4H-silicon carbide, beryllium-chlorine pair (Be_Si–Cl_C), h site of C, k site of Si, net magnetization 0 μB in the +1 charge state and 1 μB in the 0 charge state, +1 charge state in a metastable structure by HSE06 (remark: depends on the cell's size) -> transition level ε(+/0) measured from the VBM 2.57 eV, transition level ε(+/0) measured down from the CBM 0.58 eV
diamond-cubic germanium (Fd3̄m), aluminum-fluorine pair (Al_Ge–Fᵢ), global-minimum configuration found for each charge state by HSE06 -> transition level ε(0/2-) measured from the VBM 0.59 eV, pressure coefficient of ε(0/-2) − E_V -22 meV/GPa, pressure derivative of the (0/-2) level depth below the conduction-band minimum 74 meV/GPa
HfZrO4 (Pc), Al on Hf's site next to W on Hf's site, an ordered alloy, in its lowest form at each charge by r2SCAN (remark: not checked against measurements) -> transition level ε(0/-) measured from the VBM 3.17 eV, pressure coefficient of ε(0/-1) − E_V 11 meV/GPa, pressure derivative of the (0/-1) level depth below the conduction-band minimum 2 meV/GPa
Mo atom dissolved interstitially in amorphous ZrO₂, ground-state site in each structural model, averaged over models by HSE06 on r2SCAN geometries (remark: not checked against measurements; a learned potential made the glass; charge or spin leaves the guest in some cells) -> transition level ε(3+/2+) measured from the VBM 3.87 eV
wurtzite AlN (P63mc), C on N's site next to Zr on Al's site, in its lowest form at each charge by HSE06 (remark: not checked against measurements) -> transition level ε(0/-) measured from the VBM 5.47 eV, pressure coefficient of ε(0/-1) − E_V 10 meV/GPa, pressure derivative of the (0/-1) level depth below the conduction-band minimum 34 meV/GPa
hafnon (hafnium orthosilicate), substitutional titanium impurity at the hafnium site (Ti_Hf), total magnetic moment 1 μB for q = -1 and 2 μB for q = -2 by HSE06 -> transition level ε(-/2-) measured from the VBM 6.37 eV, transition level ε(-/2-) measured down from the CBM 0.87 eV
WO₃ (tungstic oxide) (P2₁/c), interstitial gold atom (Auᵢ) by r2SCAN with HSE06 band edges (remark: a lower state may be missing; spin-orbit coupling matters here, and is left out; less sure for a partly filled d or f shell; the host's gap is unsure) -> transition level ε(4+/3+) measured from the VBM 0.71 eV, transition level ε(4+/3+) measured down from the CBM 2.39 eV
MgZnO2 (Pmc21), Au on Mg's site, an ordered alloy by G0W0@r2SCAN + r2SCAN relaxation energies (remark: spin-orbit coupling matters here, and is left out; less sure for a partly filled d or f shell; the host's gap may be too narrow; not converged with the cell's size; not checked against measurements) -> transition level ε(0/-) measured from the VBM 2.39 eV
monoclinic hafnium dioxide (P2₁/c), niobium-hydrogen pair (Nb_Hf–Hᵢ), overall spin moment 1 μB when the defect charge is +1, 0 μB when it is 0, metastable arrangement when it is +1 by HISS (remark: this method missed its lab check) -> transition level ε(+/0) measured from the VBM 4.35 eV, transition level ε(+/0) measured down from the CBM 2.23 eV
GaAlSb2 (P-4m2), Li on Ga's site, an ordered alloy by DD-RSH-CAM (remark: spin-orbit coupling matters here, and is left out; may be too deep) -> transition level ε(-/2-) measured from the VBM 0.47 eV, transition level ε(-/2-) measured down from the CBM 0.69 eV
Sn atom dissolved interstitially in amorphous Ta₃N₅, ground-state site in each structural model, averaged over models by DD-PBE0 on r2SCAN geometries (remark: not checked against measurements; a learned potential made the glass) -> transition level ε(4+/2+) measured from the VBM 1.34 eV
C-type Dy2O3, platinum-for-dysprosium substitution, Wyckoff position 24d, coordinated by 6 O at an average distance of 2.28 Å by G0W0@r2SCAN + r2SCAN relaxation energies (remark: spin-orbit coupling matters here, and is left out; less sure for a partly filled d or f shell; the host's gap may be too narrow; a doubtful quasiparticle; not converged with the cell's size; not checked against measurements) -> transition level ε(-/3-) measured from the VBM 3.91 eV
La atom dissolved interstitially in amorphous MgSiO₃, ground-state site in each structural model, averaged over models by r2SCAN+rVV10 on r2SCAN geometries (remark: not checked against measurements; a learned potential made the glass; a charge between them is left out, as it didn't stay on the guest) -> transition level ε(3+/+) measured from the VBM 3.40 eV
tetragonal PbTiO3 (P4mm), Pd on Ti's site by HSE06 (remark: less sure for a partly filled d or f shell; a charge may not be stable; the host's gap is unsure) -> transition level ε(2-/3-) measured from the VBM 2.07 eV, transition level ε(2-/3-) measured down from the CBM 1.05 eV, transition level ε(3-/4-) measured from the VBM 2.26 eV, transition level ε(3-/4-) measured down from the CBM 0.86 eV
zinc-blende ZnSe (F-43m), Ge on Se's site by DD-RSH-CAM -> transition level ε(4+/2+) measured from the VBM 0.45 eV, transition level ε(4+/2+) measured down from the CBM 2.63 eV
an extra Zn atom in amorphous Zn2SiO4, mean over cells' lowest sites by r2SCAN+rVV10 on r2SCAN geometries (remark: not checked against measurements; a learned potential made the glass; charge or spin leaves the guest in some cells; a charge between them is left out, as it didn't stay on the guest) -> transition level ε(2+/0) measured from the VBM 2.17 eV
ζ-niobia, substitutional iron impurity at the niobium site (Fe_Nb) by HSE06 (remark: a charge may not be stable; less sure for a partly filled d or f shell; the host's gap is unsure; this method missed its lab check) -> transition level ε(2-/3-) measured from the VBM 3.41 eV, transition level ε(2-/3-) measured down from the CBM 0.67 eV
ordered GeSe₀.₂₅S₀.₇₅ (P1̄), interstitial phosphorus atom (Pᵢ), alloy with ordered site occupancies by HSE06 (remark: a lower state may be missing; a charge may not be stable; this method missed its lab check) -> transition level ε(3+/+) measured from the VBM 0.17 eV, transition level ε(3+/+) measured down from the CBM 1.47 eV
α-Al2O3 (R-3c), La on Al's site next to a vacancy of O, net spin 1 μB at charge -1 and 0 μB at charge -2 by r2SCAN (remark: the spin is unsure; one charge would lose its carrier to a band; this method missed its lab check) -> transition level ε(-/2-) measured from the VBM 7.26 eV, transition level ε(-/2-) measured down from the CBM -0.11 eV
Al4Sb3As (P-43m), Au on Al's site, an ordered alloy by r2SCAN+rVV10 with HSE06 band edges (remark: spin-orbit coupling matters here, and is left out; less sure for a partly filled d or f shell) -> transition level ε(0/-) measured from the VBM 0.55 eV, transition level ε(0/-) measured down from the CBM 0.88 eV, transition level ε(-/2-) measured from the VBM 1.02 eV, transition level ε(-/2-) measured down from the CBM 0.41 eV
zinc-blende BP (F-43m), Pd on B's site by DD-RSH-CAM (remark: less sure for a partly filled d or f shell) -> transition level ε(+/0) measured from the VBM 0.78 eV, transition level ε(+/0) measured down from the CBM 1.18 eV, transition level ε(0/-) measured from the VBM 1.44 eV, transition level ε(0/-) measured down from the CBM 0.51 eV
rock-salt magnesia, substitutional rhenium impurity at the magnesium site (Re_Mg), total magnetic moment 1 μB for q = +4 and 2 μB for q = +3 by r2SCAN (remark: an unsure charge correction; one charge would lose its carrier to a band; this method missed its lab check) -> transition level ε(4+/3+) measured from the VBM -0.27 eV, transition level ε(4+/3+) measured down from the CBM 5.96 eV
rutile TiO2 (P42/mnm), Pd on Ti's site, net spin 2 μB at charge +2 and 1 μB at charge +1 by DD-r2SCAN (remark: the same atoms are lower as another defect; depends on the cell's size; the host itself traps this carrier about as well) -> transition level ε(2+/+) measured from the VBM 0.44 eV, transition level ε(2+/+) measured down from the CBM 3.04 eV
diamond cubic Si (Fd-3m), Pt on Si's site next to interstitial F, net spin 1 μB at charge 0 and 0 μB at charge -1, in a metastable form at charge -1 by r2SCAN (remark: one charge would lose its carrier to a band; this method missed its lab check) -> transition level ε(0/-) measured from the VBM 0.78 eV, transition level ε(0/-) measured down from the CBM -0.01 eV
ordered AlSb₀.₅As₀.₅ (P4̄m2), substitutional manganese impurity at the aluminum site (Mn_Al), alloy with ordered site occupancies by DD-RSH-CAM (remark: spin-orbit coupling matters here, and is left out; less sure for a partly filled d or f shell; this method missed its lab check) -> transition level ε(0/-) measured from the VBM 0.40 eV, transition level ε(0/-) measured down from the CBM 1.03 eV
hexagonal boron nitride, vacancy on the boron sublattice (V_B), total magnetic moment 2 μB for q = -1 and 1 μB for q = -2 by r2SCAN (remark: this method missed its lab check) -> transition level ε(-/2-) measured from the VBM 3.41 eV, transition level ε(-/2-) measured down from the CBM 1.38 eV
alpha-germanium monotelluride, interstitial aluminum atom (Alᵢ) by r2SCAN+rVV10 with HSE06 band edges (remark: a lower state may be missing; the guest may have taken a host atom's site; spin-orbit coupling matters here, and is left out; this method missed its lab check) -> transition level ε(+/-) measured from the VBM 0.21 eV, transition level ε(+/-) measured down from the CBM 0.51 eV
ordered Ga₀.₇₅Al₀.₂₅P (P4̄3m), interstitial molybdenum atom (Moᵢ), alloy with ordered site occupancies by DD-RSH-CAM (remark: a lower state may be missing; less sure for a partly filled d or f shell; a charge may not be stable; this method missed its lab check) -> transition level ε(3+/2+) measured from the VBM 0.04 eV, transition level ε(3+/2+) measured down from the CBM 2.33 eV
zinc-blende gallium(III) arsenide, sulfur-hydrogen pair (S_As–Hᵢ), global-minimum configuration found for each charge state by r2SCAN (remark: the pair may not be bound) -> transition level ε(2+/0) measured from the VBM 0.11 eV, pressure coefficient of ε(+2/0) − E_V -30 meV/GPa, pressure derivative of the (+2/0) level depth below the conduction-band minimum 141 meV/GPa
C (carbon) (Fd3̄m), beryllium-nitrogen pair (Be_C–N_C), global-minimum configuration found for each charge state by HSE06 -> transition level ε(+/0) measured from the VBM 0.17 eV, pressure coefficient of ε(+1/0) − E_V -2 meV/GPa, pressure derivative of the (+1/0) level depth below the conduction-band minimum 7 meV/GPa
InGaZnO₄ (IGZO) (P2/m), nitrogen-tin pair (N_O–Sn_Ga), cation-ordered cell, O site with 2 Ga + 2 Zn neighbours and average bond length 2.03 Å, M = 1 μB at charge +3, M = 0 μB at charge +2 by HISS (remark: one charge is never the lowest (negative U); the pair isn't bound at some charges; this method missed its lab check) -> transition level ε(3+/2+) measured from the VBM 1.20 eV, transition level ε(3+/2+) measured down from the CBM 2.85 eV
MgZn3Se4 (P-43m), Fe on Zn's site, an ordered alloy by r2SCAN with HSE06 band edges (remark: less sure for a partly filled d or f shell; the host's gap may be too narrow; this method missed its lab check) -> transition level ε(+/0) measured from the VBM 0.89 eV, transition level ε(+/0) measured down from the CBM 1.75 eV